Calculated properties

Within r2SCAN meta-GGA, Fe3CoPd4Ni4 [Pmm2] ((001)-plane biaxial strain: +1.6%) is found to have an atomic volume of 13 Å³ per atom.